First-principles data

Within PBEsol, Fe1 H6 Tl1 in R3̄, rhombohedral (remark: not the ground state) is found to have an E_f of 0.44 eV atom⁻¹.
Within r2SCAN, Ru5Ni2Si4 in P3m1 is found to have an E_f of -0.32 eV atom⁻¹.
InCo2AsP in Fmm2 was studied in r2SCAN (remark: doubtful: it includes the strain energy of another functional's geometry), where its E_f equals -0.04 eV atom⁻¹.
Within RPA@PBEsol, Co1 Pt3 in P4/mmm, tetragonal (remark: doubtful: it includes the strain energy of another functional's geometry) is found to have an E_f of -0.12 eV atom⁻¹.
ordered Sn₀.₄Ge₀.₆Se in Immm, orthorhombic was studied in MS-B86bl, where its E_f equals -0.20 eV atom⁻¹.
Cr1 Nb1 Pt14 in P1̄, triclinic was studied in vdW-DF-C09 (remark: doubtful: it includes the strain energy of another functional's geometry), where its E_f equals -0.25 eV atom⁻¹.
Within SevenNet-0 (machine-learned potential), F2 H4 K3 Rb3 in C2, monoclinic is found to have an E_f of -0.98 eV atom⁻¹.
Ge2 Pb1 Sn1 in Cc, monoclinic was studied in BEEF-vdW (remark: doubtful: it includes the strain energy of another functional's geometry), where its E_f equals 0.20 eV atom⁻¹.
Within PBEsol+D3(BJ), Ce1 Cs2 I6 in P3̄m1, trigonal is found to have an E_f of -1.76 eV atom⁻¹.
Within RPA@r²SCAN, dry ice (CO₂) is found to have an E_f of -1.38 eV atom⁻¹.
Within r²SCAN+rVV10, As2 C2 Te3 in Pnma, orthorhombic is found to have an E_f of 1.00 eV atom⁻¹.
Ag2 Cu1 In2 Ni1 in P3m1, trigonal was studied in PBEsol, where its E_f equals 0.00 eV atom⁻¹.
Within PET-OMAD-S (machine-learned potential), Sb4 W5 in I4/m, tetragonal is found to have an E_f of 0.32 eV atom⁻¹.
Within PBEsol, Mg3 Pd2 Ru1 Si3 in P6̄2m, hexagonal is found to have an E_f of -0.53 eV atom⁻¹.
Al1 C2 Nb4 Ru1 in P6̄m2, hexagonal was studied in RPA@r²SCAN, where its E_f equals -0.50 eV atom⁻¹.
Within PBEsol, Cu3 Ga1 Te4 in I4̄2m, tetragonal is found to have an E_f of -0.12 eV atom⁻¹.
Co1 Cu7 in P2/m, monoclinic was studied in PBEsol, where its E_f equals 0.06 eV atom⁻¹.
Within PBEsol, RuPd3Ir2Si3 in Ima2 is found to have an E_f of -0.53 eV atom⁻¹.
half-Heusler TiNiPb in F-43m was studied in PBEsol, where its E_f equals -0.27 eV atom⁻¹.
Within LDA, Fe1 Ni2 Pt3 in Cmmm, orthorhombic (remark: doubtful: it includes the strain energy of another functional's geometry) is found to have an E_f of -0.12 eV atom⁻¹.
Al4 Pd1 Sc5 in P4/mmm, tetragonal was studied in PET-OMat-S (machine-learned potential), where its E_f equals -0.54 eV atom⁻¹.
Mo1 Se4 Sn1 in C2/m, monoclinic was studied in LDA, where its E_f equals -0.32 eV atom⁻¹.
Within rev-vdW-DF2, SnGeSeTe3 in Cmc21 is found to have an E_f of -0.11 eV atom⁻¹.
Co3PtCu3 in R3m was studied in WC (remark: doubtful: it includes the strain energy of another functional's geometry), where its E_f equals 0.15 eV atom⁻¹.
Within PBEsol, F2 O1 P2 Sr2 Ti2 in I4/mmm, tetragonal is found to have an E_f of -2.46 eV atom⁻¹.
Within rev-vdW-DF2, ordered MoS₀.₅Se₁.₅ in P3m1, trigonal is found to have an E_f of -0.76 eV atom⁻¹.
Within r2SCAN, C1 Ge2 Mn2 Zr2 in I4/mmm, tetragonal (remark: doubtful) is found to have an E_f of -0.65 eV atom⁻¹.
Pb2ZnSnS4 in R-3m was studied in PET-OMAD-S (machine-learned potential), where its E_f equals -0.50 eV atom⁻¹.
Ni7PtAl4 in Pm was studied in MACE-MPA-0 (machine-learned potential), where its E_f equals -0.56 eV atom⁻¹.
Within SevenNet-0 (machine-learned potential), La5 O12 Pb2 in C2/m, monoclinic is found to have an E_f of -2.60 eV atom⁻¹.
CrB-type YGe in Cmcm, orthorhombic was studied in SCAN (remark: doubtful: it includes the strain energy of another functional's geometry), where its E_f equals -1.00 eV atom⁻¹.
Within MACE-MPA-0 (machine-learned potential), Co2 Fe4 Mn1 Pd1 in Pmmm, orthorhombic is found to have an E_f of 0.04 eV atom⁻¹.